Computed values

At the r2SCAN+rVV10 level, orthorhombic Nb₂PS₁₀ (space group P2₁2₁2, orthorhombic) shows a gap slope with pressure of -133 meV/GPa, a computed gap slope with log volume of 1.66 eV, a computed least direct gap slope with log volume of 1.51 eV and a hydrostatic bulk modulus of 12.5 GPa.
At the DFT-r2SCAN level, tetragonal Ti-V-Pd compound TiVPd₁₄ (space group P4/mmm, tetragonal) shows a resistivity times mean free path along worst axis of 14.0 ×10⁻¹⁶ Ω m² and a spin polarisation of current of -4 %.
At the DFT-r2SCAN level, the 121Sb Mössbauer spectrum of Rh2Sb (space group Pnma) shows an isomer shift against InSb (Sb) of 2.79 mm/s, a quadrupole coupling (Sb) of -4.61 mm/s, a field gradient Vzz (Sb) of 10.5 ×10²¹ V/m² and a field gradient's asymmetry (Sb) of 0.52.
According to DFT-r2SCAN, MgAu2Zn3 (space group Immm) has an absorption of a small sphere in water (400 to 700 nm) of 13 μm²/μm³ and an absorption of a small sphere in water (700 to 1350 nm) of 2.9 μm²/μm³.
At the DFT-r2SCAN level, trigonal strontium gallium hafnium oxide (Sr₃Ga₂HfO₈) (space group P-3m1, trigonal) shows a mean Bader basin volume (Sr) of 17.2 Å³, a mean Bader basin volume (Ga) of 8.7 Å³, a mean Bader basin volume (Hf) of 9.5 Å³ and a mean Bader basin volume (O) of 15.2 Å³.
At the DFT-r2SCAN level, Pd2Pt (space group P-3m1) shows a mean spins with what they induce (Pd) of 0.37 μB and a mean spins with what they induce (Pt) of 0.30 μB.
According to r2SCAN+U shifted to the HSE06 gap, rhombohedral cobalt chromium titanium oxide (CoCr₂TiO₆) (space group R3, rhombohedral) has a refractive index at 589 nm (across c) of 2.40 and a refractive index at 589 nm (along c) of 2.35.
At the DFT-r2SCAN level, the 121Sb Mössbauer spectrum of cubic Sr₄Sb₆O₁₉ (space group I23, cubic) shows an isomer shift against InSb (Sb) of 8.28 mm/s, a quadrupole coupling (Sb) of -0.95 mm/s, a field gradient Vzz (Sb) of 2.17 ×10²¹ V/m² and a field gradient's asymmetry (Sb) of 0.13.
According to r2SCAN+rVV10, hexagonal scandium niobium telluride (ScNb₄Te₈) (space group P6₃/mmc, hexagonal) has a resistivity times mean free path along worst axis of 93.7 ×10⁻¹⁶ Ω m².
At the DFT-r2SCAN level, tetragonal barium molybdenum iron phosphide (BaMoFeP₂) (space group I-4m2, tetragonal) (remark: metallic, and in good metals electrons carry most of the heat) shows a bulk over shear modulus of 2.02, a longitudinal sound speed of 4.91 km/s, a transverse sound speed of 2.68 km/s, a mean sound speed of 2.99 km/s, a Debye temperature of 328 K and a minimum lattice thermal conductivity of 0.77 W/(m K).
According to DFT-r2SCAN, tetragonal Cr-Mn-Ga compound CrMnGa (space group I4mm, tetragonal) has a volume of 14 Å³/atom.
According to DFT-r2SCAN, orthorhombic Hf-Pt-Zn compound Hf₂PtZn (space group Amm2, orthorhombic) has an absorption of a small sphere in water (400 to 700 nm) of 19 μm²/μm³ and an absorption of a small sphere in water (700 to 1350 nm) of 5.2 μm²/μm³.
At the r2SCAN+U level, orthorhombic bismuth manganese oxide (Bi₃MnO₆) (space group Cmc2₁, orthorhombic) shows an electrons per atom (filled shells, Bi 6s) of 1.7, a band centre from the valence band top (filled shells, Bi 6s) of -8.67 eV, an electrons per atom (filled shells, Bi 6p) of 1.4, a band centre from the valence band top (filled shells, Bi 6p) of -4.14 eV, an electrons per atom (filled shells, Mn 3d) of 5.0 and a band centre from the valence band top (filled shells, Mn 3d) of -3.56 eV.
At the r2SCAN+rVV10 level, orthorhombic cesium chromium arsenide (Cs₂CrAs₂) (space group Ibam, orthorhombic) shows an energy of formation of -0.5 eV/atom.
At the r2SCAN+rVV10 shifted to the HSE06 gap level, orthorhombic strontium calcium telluride (SrCa₂Te₃) (space group Immm, orthorhombic) shows a refractive index at long wavelengths of 2.39, an electronic permittivity of 5.72, a refractive index at 589 nm of 2.57, a birefringence at long wavelengths of 0.002, a birefringence at 589 nm of 0.003 and an onset of direct absorption at 1 per μm of 3.30 eV.
According to r2SCAN+rVV10, C14H18Cl2N2 (space group C2) has a quadrupole coupling size (Cl) of 6.96 MHz and a highest NQR line (Cl) of 3.49 MHz.
At the r2SCAN+U level, AgVF5 (space group C2/c) shows an electrons per atom (filled shells, Ag 4d) of 9.9, a band centre from the valence band top (filled shells, Ag 4d) of -0.81 eV, an electrons per atom (filled shells, V 3d) of 2.7, a band centre from the valence band top (filled shells, V 3d) of -4.45 eV, an electrons per atom (filled shells, F 2p) of 5.5 and a band centre from the valence band top (filled shells, F 2p) of -4.64 eV.
At the DFT-r2SCAN level, monoclinic Mg-Zn-Ga compound Mg₄Zn₃Ga₄ (space group P2/m, monoclinic) shows a resistivity times mean free path along worst axis of 16.3 ×10⁻¹⁶ Ω m².
According to r2SCAN+U+rVV10, monoclinic sodium titanium chloride (NaTi₂Cl₇) (space group P2₁/m, monoclinic) has a net moment of 0.0 μB/atom.
According to DFT-r2SCAN, triclinic CaAg(SO₄)₂ (space group P-1, triclinic) has a Neel temperature of 14 K, a mean field temperature of 97 K, a Curie Weiss temperature of -97 K, a magnon bandwidth of 50 meV and a fastest magnon speed of 39 km/s.
At the DFT-r2SCAN level, tetragonal Sr-Ni-Ga compound SrNiGa (space group P4/nmm, tetragonal) shows a volume of 23 Å³/atom.
At the r2SCAN+U level, Ba3NiRu2O9 (space group P-3m1) shows a net moment of 0.0 μB/atom.
At the DFT-r2SCAN level, hexagonal Dy-Cu-Sn compound DyCuSn (space group P6₃/mmc, hexagonal) shows a colour CIELAB (L*) of 74, a colour CIELAB (a*) of 6, a colour CIELAB (b*) of 15 and a colour CIELAB (C*) of 17.
According to DFT-HSE06, RaEuAgS3 (space group C2/m) has a computed band gap of 0.2 eV.